Simulation summary

Within r2SCAN with semicore states, a Zn atom (bonded to 4 O at 1.91 to 2.06 Å) in a-InGaZnO4 (low density, 5.53 g/cc) (pristine structure from quench run 4) (remark: such values missed their lab check; a learned potential made the glass) is found to have a quadrupole coupling C_Q of ⁶⁷Zn of -9.1 MHz.